Task: estimate the PBEsol result for the (112̄0) face of ScAlO₃ [R3m] (film thickness 6.4 Å).
Answer: mean distance to the nearest neighbour 1.867 Å, distance between the film's outermost nuclei 5.018 Å and shortest distance between two atoms 1.776 Å

Q: What does PBE give for the (112̄0) face of Ca₃SSe₂ [P6̄m2] (film thickness 8.2 Å)?
A: The mean distance to the nearest neighbour is 2.794 Å, the distance between the film's outermost nuclei is 6.300 Å and the shortest distance between two atoms is 2.709 Å.

Q: What does PBEsol give for the (010) surface of TiPdSi2 [Pmc21] (9.5 Å film)?
A: The mean distance to the nearest neighbour is 2.413 Å, the distance between the film's outermost nuclei is 8.805 Å and the shortest distance between two atoms is 2.343 Å.

Q: What does PBE+D3(BJ) give for a two-dimensional crystal of MoReS₄ [Pm] (2 layers thick)?
A: The mean distance to the nearest neighbour is 2.386 Å, the height between the outermost atoms is 9.317 Å and the mean spacing of the layers is 6.026 Å.

Task: estimate the PBEsol result for the (112̄0) face of CoPtNi [P3m1] (film thickness 3.9 Å).
Answer: mean distance to the nearest neighbour 2.381 Å, distance between the film's outermost nuclei 2.671 Å and shortest distance between two atoms 2.209 Å

Q: What does PBE give for the (1 1 0) face of L10 MnGa [P4/mmm] (film thickness 5.8 Å)?
A: The mean distance to the nearest neighbour is 2.657 Å, the distance between the film's outermost nuclei is 4.198 Å and the shortest distance between two atoms is 2.654 Å.

Q: What does r2SCAN give for the (111) surface of L12 Au3Ag [Pm-3m] (9.4 Å film)?
A: The mean distance to the nearest neighbour is 2.894 Å, the distance between the film's outermost nuclei is 7.207 Å and the shortest distance between two atoms is 2.887 Å.

Q: What does rev-vdW-DF2 give for a two-dimensional crystal of PtTe [R3̄m] (3 layers thick)?
A: The mean distance to the nearest neighbour is 2.620 Å, the height between the outermost atoms is 17.49 Å and the mean spacing of the layers is 6.745 Å.

Task: estimate the PBEsol result for a two-dimensional crystal of HgSbSeS₂.
Answer: mean distance to the nearest neighbour 2.415 Å, height between the outermost atoms 5.315 Å, lattice constant a 6.474 Å, lattice constant b 6.519 Å, mean distance from S to its nearest neighbour 2.373 Å and mean distance from Se to its nearest neighbour 2.476 Å

Task: estimate the PBEsol result for the (11-20) surface of Al2O3 [R3m] (7.6 Å film).
Answer: mean distance to the nearest neighbour 1.797 Å, distance between the film's outermost nuclei 7.230 Å and shortest distance between two atoms 1.708 Å

Task: estimate the PBEsol result for the (0 1 0) face of Pb₂ZrTiO₆ [Amm2] (film thickness 16.0 Å).
Answer: mean distance to the nearest neighbour 2.033 Å, distance between the film's outermost nuclei 15.67 Å and shortest distance between two atoms 1.770 Å

Q: What does LDA give for the (112̄0) face of GaAlAsBi [R3m] (film thickness 6.3 Å)?
A: The mean distance to the nearest neighbour is 2.510 Å, the distance between the film's outermost nuclei is 5.035 Å and the shortest distance between two atoms is 2.422 Å.

Q: What does PBEsol give for the (0 1 0) face of TaWGeSi₃ [Amm2] (film thickness 6.9 Å)?
A: The mean distance to the nearest neighbour is 2.574 Å, the distance between the film's outermost nuclei is 4.900 Å and the shortest distance between two atoms is 2.516 Å.

Q: What does PBEsol give for the (1 0 0) face of CoPtNi₂Si₄ [P2₁/m] (film thickness 7.7 Å)?
A: The mean distance to the nearest neighbour is 2.283 Å, the distance between the film's outermost nuclei is 6.643 Å and the shortest distance between two atoms is 2.233 Å.

Q: What does PBE give for the (101̄0) face of ε-TaN [P6̄2m] (film thickness 6.0 Å)?
A: The mean distance to the nearest neighbour is 1.984 Å, the distance between the film's outermost nuclei is 4.563 Å and the shortest distance between two atoms is 1.924 Å.

Q: What does PBE give for the (11-20) surface of TeO3 [R-3c] (12.6 Å film)?
A: The mean distance to the nearest neighbour is 1.922 Å, the distance between the film's outermost nuclei is 13.04 Å and the shortest distance between two atoms is 1.798 Å.